At the r2SCAN level, ordered W0.5Mo0.5Ge0.5Si1.5 (Cm) shows an enthalpy of formation of -0.3 eV per atom.
At the optB86b-vdW level, Ti2PtCuAl4 (Amm2) (remark: doubtful: it includes the strain energy of another functional's geometry) shows an enthalpy of formation of -0.5 eV per atom.
According to HSE06, InSi5 (P4/mmm) has an enthalpy of formation of 0.5 eV per atom.
At the PBEsol level, Ca4N2Se (Cmcm) shows an enthalpy of formation of -1.2 eV per atom.